Computed values

formula	space group	case	method	remark	net spin moment [Bohr magnetons per atom]
Co4 Fe1 Ni2	Cm	-	GGA-PBEsol	-	1.43
MgFeNi2C	P4/mmm	-	WC	-	0.03
Co1 Cu1 Pt2 (112̄0)	R3̄m	d_slab = 13.4 Å	LDA	-	0.58
Ba3RuFe2O9	P-3m1	-	PBEsol+U	-	0.79
mu-phase Ta₇Fe₆ (101̄1)	-	d_slab = 4.2 Å	r²SCAN	-	1.07
Ti6Al2C	Fm-3m	(111) surface, 4.7 Å film	GGA-PBEsol	-	0.64
corundum-type divanadium trioxide	R3̄c	-	vdW-DF	-	0.79
Ga5 Ir6 Ni1	-	(001) slab, ~13 Å thick ({110} of the parent cubic lattice)	LDA	-	0.00
Co4 Ni1	-	(110) slab, thickness ≈ 8 Å, indexed as {210} in the underlying cubic cell, Fe substituted for the outermost Co	GGA-PBEsol	-	1.71
Cu1 Fe3 Ni2	C2	-	rVV10	-	1.44
Cl2 Co1 O8	R3̄	isolated sheet, 1 ML	rVV10	-	0.27
Fe4 Mg1 Sn6 (100)	I4̄2m	d_slab = 9.8 Å	r2SCAN+rVV10	-	0.90
NiCu3Al	R3m	(11-20) surface, 9.1 Å film	GGA-PBEsol	-	0.04
La3CeCu2O8	Amm2	-	r²SCAN	-	0.01
MgEr2	I4/mmm	-	HSE	-	1.71
Gd1 P5 (001)	P2₁/m	d_slab = 5.2 Å	HSE	doubtful: the k-mesh, or the interpolation on it, may be too coarse	1.17
Ga4 Hf1 Ti1 Zr4	P4/m	-	BLYP	-	0.00
Fe5 Ga1 (100)	Cmmm	d_slab = 5.9 Å	r²SCAN	-	2.30
Na2Li2NpO5	Cm	(010) surface, 4.5 Å film	GGA-PBEsol	-	0.10
Bi1 Cu2 F8	C2/m	-	r2SCAN+D3(BJ)	-	0.25
Co1 Pt4 (110)	I4/m	d_slab = 12.9 Å	r²SCAN	-	0.73
CoPt	-	(001) film, about 7 Å thick	LDA	-	1.01
Cr1 Ge1 O4 (110)	I4₁md	d_slab = 6.6 Å	GGA-PBEsol	-	0.33
F4 O1 Pu4 S3	I4̄2m	-	GGA-PBEsol	-	1.67
Cr1 N5 Nb4 (100)	I4/m	d_slab = 6.9 Å	r²SCAN	-	0.35
In5 Sc4 Ti1 (110)	P4/mmm	d_slab = 6.6 Å	LDA	-	0.09
Ga1 Mo1 O4	I4₁md	-	HSE	-	0.17
Co1 Ir1 (101̄1)	R3̄m	d_slab = 4.5 Å	HSE12	doubtful: the cells may be in different spin or electronic states, so their differences needn't come from the stated change	1.54
V3PO7	R3m	(11-20) surface, 4.0 Å film	HSE	-	0.55
Fe2P2O7	P21/c	(010) surface, 9.8 Å film	HSE	-	0.73
Al2 Fe3 Ti1 (101)	P4/mmm	d_slab = 10.9 Å	GGA-PBEsol	doubtful	0.30
Ni4 Pt5	I4/mmm	-	GGA-PBEsol	-	0.47